DFT results

compound; symmetry; system; method; average volume per atom [A^3/atom]
Y2TiO5; P21/c; no spin; DFT (r2SCAN); 12.3